Calculated properties

SnTiGe2Te2 (space group P4mm) by hybrid DFT (HSE06) => computed E<sub>gap</sub> 0.00 eV
Ca<sub>2</sub>PtB (space group R3m) by rev-vdW-DF2 => computed E<sub>gap</sub> 0.00 eV